Simulation summary

Sr2PO3N [Pnma], Li on Sr's site, site 4c at 0.16 0.25 0.58, in the growth that favours it most by r2SCAN with HSE06 band edges (remark: further charges may be stable) => formation energy with Fermi level at valence band top (charge 0) 2.46 eV, formation energy with Fermi level at valence band top (charge -1) 3.74 eV